Sr4As [#221] by WC (remark: doubtful: the average over energy may be far from the value at the Fermi level itself, and can even change the other way) => mean density of states in a window of roughly ±0.2 eV centred on EF 0.866 states/eV per atom